crystal	symmetry	theory	remark	formation energy referenced to the Cmmm phases of GeC and SnC [meV/atom]
Sn3GeC4	Cm	HSE06	doubtful: it includes the strain energy of another functional's geometry	25.77